Computed values

Formula, Symmetry, Theory, Strain at the best simple match to Ni(001) that keeps its symmetry [%]
AgFeO2, "I-42d, tetragonal", r2SCAN+U, 3.0
MnMo2Cl6, "P4_2/mmc, tetragonal", r2SCAN+U, 0.8
K3Mn2Cl7, "I4/mmm, tetragonal", r2SCAN+U, 2.1